First-principles data

When trigonal TiSiC2 (P3m1) is calculated with MACE-MPA-0 (machine-learned potential), the bulk elastic modulus is 156 GPa.
We ran PET-OMat-S (machine-learned potential) on rhombohedral BiPCr2O6 (R3) (remark: not the ground state) and found that its bulk elastic modulus is 96 GPa.
When W3MoGeSi7 (Pmm2) is calculated with PET-MAD-S 1.6 (machine-learned potential), the bulk elastic modulus is 195 GPa.
We ran SevenNet-l3i5 (machine-learned potential) on hexagonal Ta3Al3C5 (P63/mmc) and found that its bulk elastic modulus is 208 GPa.
We ran MACE-MPA-0 (machine-learned potential) on orthorhombic Mo2RuN3 (Cmc21) and found that its bulk elastic modulus is 342 GPa.
We ran DFT-PBEsol on cubic AuAgCd2 (Fm-3m) and found that its bulk elastic modulus is 109 GPa.
We ran SevenNet-l3i5 (machine-learned potential) on orthorhombic VWN2 (Pmm2) and found that its bulk elastic modulus is 366 GPa.
When hexagonal TaV2N3 (P-6m2) is calculated with PET-OMat-S (machine-learned potential), the bulk elastic modulus is 338 GPa.
We ran DFT (LDA) on cubic ScSe (Fm-3m) (on the lattice of ScS) and found that its bulk elastic modulus is 174 GPa.
We ran PET-OMat-S (machine-learned potential) on hexagonal KMgAs (P63mc) and found that its bulk elastic modulus is 24 GPa.
We ran MACE-MPA-0 (machine-learned potential) on Ni3Au (Pm-3m) and found that its bulk elastic modulus is 173 GPa.
When monoclinic In3Ag5O4 (C2/m) is calculated with SevenNet-0 (machine-learned potential), the bulk elastic modulus is 46 GPa.